formula & space group & system & theory & density of electronic states g(E) within roughly 0.4 eV on either side of the Fermi level [states/eV per atom] \\
\hline
Rh₇In₃ & P1̄ & neutral missing In atom (next to 12 Rh), 30-atom cell & SG4 & 1.218 \\
palladium silicide (Pd₂Si) & P31m & Al replacing Pd (4-fold site), 1 in 18 & rev-vdW-DF2 & 0.206 \\
PdNiZn₅ & P4/mmm & Au replacing Zn (14-fold site), 1 in 20 & r²SCAN & 0.346 \\
Zr₄VC₂N₃ & Imm2 & neutral missing C atom (site 1 of 2), 30-atom cell & GGA-PBEsol & 0.372 \\